Simulation summary

Within PBEsol ΔSCF on HSE06 geometries, an Al atom (bonded to 3 N at 1.88 to 1.90 Å; 1.9 Å from the defect's centre; 3.6 Å into the Al0.25Ga0.75N from the interface at the N face (000-1) of GaN) at an N vacancy (charge 0; spin moment 1 μB; 4.1 Å into the Al0.25Ga0.75N from the interface at the N face (000-1) of GaN) in a stack of fully strained Al0.25Ga0.75N on (0001) GaN (remark: atoms' shifts narrowly missed their lab check; one small model of the interface; the alloy is an ordered stand-in; the frozen core made Al's shifts 12% off in test molecules) is found to have an initial-state contribution to the Al 2p core-level shift relative to the same atom without the defect of 0.64 eV.